formula  symmetry  system  method  remark  result  experiment
Zr6RuAlC4  P-6m2  -  PBEsol  -  atomic volume 15 Å³ per atom  -
KCsSeS  P3m1, trigonal  -  PBEsol  -  atomic volume 36 Å³ per atom  -
Na3Sr3Zn3Bi2As  Imm2  -  HSE06  doubtful: it includes the strain energy of another functional's geometry  mixing enthalpy with respect to F-43m NaSrZnBi and F-43m NaSrZnAs -7.142 meV per atom  -
elemental silver  -  -2% uniaxial strain along [110]  LDA  -  D(E) averaged from about 0.2 eV below to about 0.2 eV above E_F 0.254 states/eV per atom; average Fermi velocity 14.41 10⁵ m/s; direction-averaged ω_p 9.413 eV; direction-averaged ρλ 8.100 10⁻¹⁶ Ω m²; total energy per atom referenced to zero strain 2.297 meV per atom; uniaxial stress (tension positive) -2.683 GPa  unstrained Ag (Fm-3m): plasma energy = 9.12 eV (Drude model)